{"formula": "tetragonal C3Sc4", "sg": "I4/mmm, #139", "xc": "r2SCAN", "remark": "the magnetic order is undecided", "magnetic moment [μB/atom]": 0.14}
{"formula": "Sr3NiO5", "sg": "P21/m", "xc": "r²SCAN+U", "magnetic moment [μB/atom]": 0.00}
{"formula": "FeZrF7", "sg": "P42/n", "xc": "r²SCAN+U+rVV10", "remark": "the magnetic order is undecided", "magnetic moment [μB/atom]": 0.00}
{"formula": "monoclinic HgSSn", "sg": "P2_1/m, #11", "xc": "r²SCAN+rVV10", "magnetic moment [μB/atom]": 0.00}
{"formula": "rhombohedral N6Si2Ta2Ti", "sg": "R-3m, #166", "xc": "r2SCAN", "magnetic moment [μB/atom]": 0.00}
{"formula": "rhombohedral BiO6RuTc", "sg": "R3, #146", "xc": "r2SCAN", "magnetic moment [μB/atom]": 0.00}
{"formula": "NiSb2O6", "sg": "P42/mnm", "xc": "r²SCAN+U", "magnetic moment [μB/atom]": 0.00}
{"formula": "orthorhombic B4Co4LaTh", "sg": "Cmmm, #65", "xc": "r2SCAN", "magnetic moment [μB/atom]": 0.00}
{"formula": "orthorhombic N5ScSi3", "sg": "Pna2_1, #33", "xc": "r2SCAN", "magnetic moment [μB/atom]": 0.00}
{"formula": "Zr3Mn3N", "sg": "Fd-3m", "xc": "r2SCAN", "magnetic moment [μB/atom]": 0.01}
{"formula": "orthorhombic InO4Pa", "sg": "Pbcn, #60", "xc": "r2SCAN", "magnetic moment [μB/atom]": 0.00}
{"formula": "orthorhombic AsFe2", "sg": "Pmmn, #59", "xc": "r²SCAN+rVV10", "magnetic moment [μB/atom]": 1.86}
{"formula": "Ti4O5", "sg": "I4/m", "xc": "r²SCAN+U", "magnetic moment [μB/atom]": 0.00}
{"formula": "hexagonal N2NbV", "sg": "P6_3/mmc, #194", "xc": "PBEsol", "magnetic moment [μB/atom]": 0.00}
{"formula": "NiMoCl6", "sg": "R-3", "xc": "r²SCAN+U+rVV10", "magnetic moment [μB/atom]": 0.00}
{"formula": "Sb2SiS6", "sg": "P-4", "xc": "r²SCAN+rVV10", "magnetic moment [μB/atom]": 0.00}